Task: estimate the r2SCAN+rVV10 result for the (100) surface of Tl2Hg3Se4 (C2/c).
Answer: E_surf 0.36 J/m²

Q: What does r2SCAN+rVV10 give for the (111) surface plane of orthorhombic BaGa2Sb2 (Pnma)?
A: The E_surf is 0.66 J/m².